Calculations on a sheet of Ge1 Sb2 Se2 Te2 [R3m] (1-layer slab) with rev-vdW-DF2 (remark: doubtful) yield an E$_{vac}$ − E$_{VBM}$ of 4.59 eV.
Calculations on the (10-10) surface of wurtzite InP [P63mc] (14.4 Å film) with r²SCAN yield an E$_{vac}$ − E$_{VBM}$ of 5.35 eV. Experiment gives InP (F-43m) an ionisation energy of 5.7 eV (photoemission threshold).
With GGA-PBE, we obtain for a sheet of Hf2 S2 Se1 Te1 an E$_{vac}$ − E$_{VBM}$ of 5.19 eV.
Calculations on a sheet of ordered W$_{0.5}$Mo$_{0.5}$Te$_{2}$ [Cm] (2-layer) with optB88-vdW (remark: doubtful) yield an E$_{vac}$ − E$_{VBM}$ of 4.16 eV.
With LAK, we obtain for the (100) surface plane of strontium lanthanum gallium oxide (SrLaGaO$_{4}$) [I4mm] (film 3.8 angstroms in thickness) an E$_{vac}$ − E$_{VBM}$ of 4.84 eV.
Calculations on the (11$\bar{2}$0) surface plane of Hf-Co-Au-Sn compound Hf$_{2}$CoAuSn$_{2}$ [R3m] (film 4.4 angstroms in thickness) with LDA yield an E$_{vac}$ − E$_{VBM}$ of 4.21 eV.
With HSE, we obtain for the B1 In1 N1 P1(11$\bar{2}$0) surface [R3m] (film 5.1 angstroms in thickness) an E$_{vac}$ − E$_{VBM}$ of 5.38 eV.
Calculations on the ordered Hf$_{0.5}$Zr$_{0.5}$O$_{2}$(001) surface [P2$_{1}$] (film 10.5 angstroms in thickness) with PW91 yield an E$_{vac}$ − E$_{VBM}$ of 3.83 eV.